Calculated properties

| compound | expt. | theory | remark | result |
|---|---|---|---|---|
| Al in contact with GaP(100) | Al on GaP: Schottky barrier for electrons = 1.05 eV (300 K, n-type), Schottky barrier for holes = 1.17 eV (interface Fermi level above valence-band maximum) | r2SCAN with HSE06 band edges | this method failed a lab check: a barrier's change between two contacts on one III–V crystal; this method failed a lab check: a barrier's change between two nitrides or other such compounds on Si or Ge | Schottky barrier to the conduction band 1.29 eV; Schottky barrier to the valence band 0.940 eV |
| Ru in contact with InGaAs2(001) | - | r2SCAN with HSE06 band edges | this method failed a lab check: a barrier's change between two contacts on one III–V crystal; this method failed a lab check: a barrier's change between two nitrides or other such compounds on Si or Ge | Schottky barrier to the conduction band -0.0763 eV; Schottky barrier to the valence band 0.595 eV |
| In(101) contact to ML GaTe | - | r2SCAN+rVV10 with HSE06 band edges | this method failed a lab check: a barrier's change between two contacts, against spectra | Schottky barrier to the conduction band 0.415 eV; Schottky barrier to the valence band 1.71 eV |
| InxAl1−xAs (x = 0.5625)/In0.8125Ga0.1875As0.375P0.625 heterostructure grown on InP(001) | - | HSE06 + spin-orbit coupling | - | conduction band step from the first layer to the second layer -0.266 eV; valence band step from the second layer to the first layer 0.0277 eV; theoretical band gap of the first layer 1.29 eV; theoretical band gap of the second layer 1.05 eV |